Simulation summary

1. the gas-phase dissociative ionization e⁻ + YCl → Y + Cl⁺ + 2 e⁻: CCSD(T)//ωB97X-D3(BJ) (remark: not checked against measurements; an atom's spin-orbit lowering may be too small) thermochemical threshold at 0 K 18.19 eV
2. dissociative (e,2e) reaction of gas-phase CClBrI2 leading to neutral CBrI2 and the Cl⁺ ion: B2GP-PLYP-D3(BJ)//ωB97X-D3(BJ) (remark: this method's mean absolute error is over its lab check's limit) thermochemical threshold at 0 K 15.68 eV
3. gas-phase dissociative electron attachment e⁻ + hfac → CF3CCHC(O)CF3⁻ + O, parent molecule: the neutral radical of the hexafluoroacetylacetonato ligand: PBE0-D3(BJ)//ωB97X-D3(BJ) (remark: not checked against measurements) thermochemical threshold at 0 K 2.45 eV
4. the gas-phase dissociative ionization e⁻ + Cl2O → ClO⁺ + Cl + 2 e⁻: B2GP-PLYP-D3(BJ)//ωB97X-D3(BJ) (remark: not checked against measurements) thermochemical threshold at 0 K 12.09 eV